DFT results

[HSE06 on r²SCAN geometries] InGaZnO4 (amorphous, low density, 5.24 g/cm³), O atom (bonded to 1 In, 1 Ga and 1 Zn; 3.76 Å from the defect) at an O vacancy (charge 0; the missing O was bonded to 2 In and 2 Zn; nearest metals In at 1.5 Å, Zn at 2.3 Å, In at 2.3 Å, Zn at 3.3 Å and Ga at 3.4 Å) (remark: such values missed their lab check; a learned potential made the glass): ¹⁷O quadrupolar coupling constant C_Q = 4.89 MHz